When La6MoO12 (R-3) (at 4 GPa) is calculated with PET-MAD-S 1.6 (machine-learned potential), the atomic volume is 15 A^3/atom.
When CaTaIr (P4/nmm) is calculated with SOGGA11, the atomic volume is 25 A^3/atom.
We ran optB88-vdW on ScTiMn4 (F-43m) and found that its atomic volume is 13 A^3/atom.
We ran PBEsol on CdZn3S3Se (R3m) and found that its atomic volume is 21 A^3/atom.
We ran r2SCAN+SOC on Ba5In (P4/mmm) and found that its atomic volume is 57 A^3/atom.
We ran PET-OMat-S (machine-learned potential) on BaRh2GaAs (I4mm) and found that its atomic volume is 22 A^3/atom.
When Y3Ag2Al (P4/mmm) is calculated with PBEsol, the atomic volume is 23 A^3/atom.
We ran MS0 on Zr2N (Pnnm) and found that its atomic volume is 16 A^3/atom.
When SrNi2Al (R-3m) is calculated with HSE12, the atomic volume is 20 A^3/atom.
When Hf2S3Se (Pm) (-2.25% biaxial strain in the (100) plane) is calculated with LDA, the atomic volume is 21 A^3/atom.
When Pt5IrGe2Si (Amm2) is calculated with HSE06, the atomic volume is 15 A^3/atom.
We ran HSE06 on diniobium carbide (Nb2C) (P-3m1) (-3.6% uniaxial strain along [0001]) and found that its atomic volume is 14 A^3/atom.